DFT results

[DFT (r2SCAN)] Ti3Si in No. 221, (100) surface: surface energy = 1.92 J/m²
[rev-vdW-DF2] KNa3Pt4As4S8 in P1: net magnetic moment μ = 0.00 Bohr magnetons per atom
[hybrid DFT (HSE06)] MgGa2GeN4 in No. 121: calculated Eg (direct) = 3.40 eV
[DFT (r2SCAN)] ordered Sc2Te0.5S2.5 in No. 5: formation energy from the elements = -1.99 eV atom⁻¹